Computed values

According to PBEsol, the band of the Si-O stretch of OH bonded to Hf and Si (one mode per cell) at the reacting site after the step O-HfBr3* + H2O → O-HfBr2(OH)* + HBr (earlier: HfBr4 binds at O-H and loses Br as HBr) on Q³ α-cristobalite SiO2(101) surface (4.9 SiOH nm⁻²) (1.6 nm² surface cell) (remark: not checked against measurements; the product may have lower forms) has an integrated IR absorption intensity per cell, polarised along the surface normal of 39 km/mol.